Computed values

r2SCAN gives a Li interstitial defect (Liᵢ) in MoSi₂ in No. 139 a QTAIM atomic charge q(Li) of 0.72 e, a magnetic moment on the Li atom of 0.0 μ_B, an Ω_rel of 10.9 Å3, a minimum Li-Si distance of 2.02 Å and a minimum Li-Mo distance of 2.53 Å. r2SCAN gives Li substituting for Ni (LiNi) in NiAl in No. 221 a QTAIM atomic charge q(Li) of 0.81 e, a magnetic moment on the Li atom of 0.0 μ_B, an Ω_rel of 2.5 Å3, a minimum Li-Al distance of 2.52 Å and a minimum Li-Ni distance of 2.86 Å. r2SCAN (VASP) gives lithium replacing silver at the intrinsic stacking fault on the (111) plane in Ag in No. 225 a Bader charge on Li at the site closest to the fault plane of 0.9 e, a closest lithium–silver contact at the position nearest the plane of the fault of 2.885 Å, a Li off-site displacement (site nearest the fault plane) of 0.00 Å, a lithium Bader net charge away from the fault (bulk-like site) of 0.9 e, a distance from Li to its nearest Ag neighbor in the bulk-like region far from the fault of 2.887 Å and an off-center displacement of Li far from the fault of 0.00 Å. r2SCAN gives an extra Li atom in amorphous Zr2Al2O7 (charge +1, mean over cells' lowest sites) (remark: a learned potential made the glass) an electrons lost by Li according to Bader charge analysis of 0.89 e and a total magnetization of 0 μ_B. r2SCAN predicts that an Li atom dissolved interstitially in amorphous Zn₂SiO₄ (total cell charge +1, mean over cells of the lowest-energy site) (remark: a learned potential made the glass) has an electrons lost by Li according to Bader charge analysis of 0.90 e and a total magnetization of 0 μ_B. r2SCAN predicts that Li substituting for Zn at the I1 intrinsic stacking fault on (0001) in ZnO in No. 186 (q = -1) has a Bader charge on Li at the site closest to the fault plane of 0.90 e, a nearest-neighbour distance of Li at the site closest to the fault plane of 1.975 Å, a lithium Bader net charge away from the fault (bulk-like site) of 0.89 e and a nearest-neighbor distance of Li far from the fault of 1.974 Å. r2SCAN gives an excess Li atom dissolved in methylated organosilicate (SiCOH), one –CH3 per Si (total charge +1, sample mean over the set of cells) (remark: the glass is a bond-switching model) a Li Bader charge, initial configuration of migration of 0.92 e, a M_tot at the migration IS of 0 μ_B, a d_NN(Li) in the initial state of migration of 1.98 Å and a strain energy of the glass in the initial state of migration of 0.62 eV. r2SCAN gives Li diffusing by the vacancy mechanism in Ir in No. 225 (occupying the Ir lattice site, associated with a missing Ir atom) a Bader charge on Li at the saddle point of 0.84 e, a magnetic moment of Li at the transition state of 0.0 μ_B, a defect relaxation volume in the saddle-point configuration of -5.9 Å3 and a shortest Li-Ir interatomic distance at the saddle point of 2.37 Å.